DFT results

compound & case & method & remark & ²⁷Al isotropic hyperfine coupling constant [MHz] & b(²⁷Al) = (A$_∥$ − A$_{iso}$)/2 [MHz] \\
\hline
AlN & substitutional Zr impurity at the Al site (ZrAl), charge -1, spin 1, about C3v symmetry, nucleus: Al with 4 N at 1.83 to 1.90 Å, 3.2 Å from the atom with the most spin, mean of 6 alike & r2SCAN on HSE06 geometries & the isotropic part lacks core polarization & 12.4 & 0.66 \\